formula & space group & case & method & remark & substitution energy [eV] \\
\hline
BaCu$_3$O$_4$ & Cmmm & arsenic dopant on a copper site (site 2 of 2), on 1 of 12 sublattice sites & r2SCAN+D3(BJ)-ATM & doubtful: it includes the strain energy of another functional's geometry & -0.30 \\